Calculated properties

Compound	System	Method	Remark	¹⁷O C_Q [MHz]	ηQ
non-crystalline InGaZnO₄ formed by cooling at 270 kelvin per picosecond	O atom (bonded to 1 In and 3 Zn at 1.88 to 2.16 Å), undefected host, quenched structure no. 4	r²SCAN	such values missed their lab check; a learned potential made the glass	2.40	0.39